Simulation summary

The (11-20) surface plane of Hf2VCN2 [P3m1, trigonal] (6.3 Å film) was studied in HSE, where its work function equals 3.37 eV.